Calculated properties

crystal, system, functional, remark, "log10 permeability in mol/(m s Pa) at 25 °C (dilute-gas limit, median of 5 cells)"
densified amorphous SiO2, one NH3 molecule, transition-state theory on PBE0-D3(BJ) on r2SCAN+rVV10 geometries, "not checked against measurements; the glass is a bond-switching model; may hold only below about 10^5 Pa; uncertain by an order of magnitude or more; a real film may be far more permeable; in some cells a lower path may be missing, or one of the path's saddles is unconfirmed, so the barrier may be too low", -34.7